Calculated properties

* cyclo[C(CHCH)CH(O)CHCHCHCH]* + O* → cyclo[C(CHC)CH(O)CHCHCHCH]* + OH* on Ru(10-11): RPBE//rev-vdW-DF2 activation barrier from the separately adsorbed reactants 1.26 eV
* Mo(OH)Cl3* + H* → MoCl3* + H2O* step on the (110) surface of Mo: rev-vdW-DF2 (remark: this method missed its lab check; only an estimate, as no saddle converged; further bonds break past the saddle; the top lies below the separated reactants or products) activation barrier from the separately adsorbed reactants 1.77 eV
* CH2CHCHCH2* + O* → CH2CHCCH2* + OH* step on the (211) surface of Ir: optB88-vdW//rev-vdW-DF2 (remark: the same calculation in rev-vdW-DF2 missed its lab check) activation barrier from the separately adsorbed reactants 2.19 eV
* reaction Ni(EtCp)2* + H* → Ni(EtCp)* + EtCpH* on Al/Ni-terminated NiAl(110), EtCpH: 1-ethylcyclopentadiene: rev-vdW-DF2 (remark: this method missed its lab check; the path may rise further; only an estimate, as no saddle converged) activation barrier from the separately adsorbed reactants 1.14 eV
* Rh(CH2CHCH2)3* + O* → Rh(CH2CHCH2)2* + CH2CHCH2O* step on the (111) surface of Rh: RPBE//rev-vdW-DF2 (remark: a lower path, on which other bonds change too, may exist; only an estimate, as no saddle converged) activation barrier from the separately adsorbed reactants 0.16 eV
* H2O* + Cl* -> HCl* + OH* step on the Si-terminated tetragonal WSi2(112) slab: RPBE//rev-vdW-DF2 (remark: a lower minimum lies just before the saddle) activation barrier from the separately adsorbed reactants 0.40 eV
* Al(CH3)2ClI(ads) + TiI3(ads) → Ti(CH3)I3(ads) + Al(CH3)ClI(ads) on Al-terminated γ-TiAl(110): r2SCAN+rVV10//rev-vdW-DF2 (remark: the same calculation in rev-vdW-DF2 missed its lab check; the saddle is only one stage's, and another may be higher; the barrier may be too low, as DFT didn't follow the whole path; DFT didn't follow the whole path; the slab's lower magnetic state isn't used) activation barrier from the separately adsorbed reactants 0.87 eV
* reaction between adsorbed RhCl3 and one hydrogen adatom giving surface-bound RhCl2 and HCl on the Si-terminated (011) face of MnP-structured RhSi (axes chosen so that b < a < c): RPBE//rev-vdW-DF2 (remark: the saddle is only one stage's, and another may be higher; DFT didn't follow the whole path) activation barrier from the separately adsorbed reactants 0.88 eV
* reaction Co(Me-amd)* + H* → Co* + HMe-amd* on Co/Si-terminated CoSi(100), HMe-amd: N,N'-dimethylacetamidine, Me-amd: N,N'-dimethylacetamidinate: RPBE//rev-vdW-DF2 (remark: the saddle is only one stage's, and another may be higher; DFT didn't follow the whole path) activation barrier from the separately adsorbed reactants 1.74 eV
* (CH3)3CNH2* + O* → CH3C(CH2)(CH3)NH2* + OH* step on the (110) surface of W: rev-vdW-DF2 (remark: this method missed its lab check) activation barrier from the separately adsorbed reactants 1.44 eV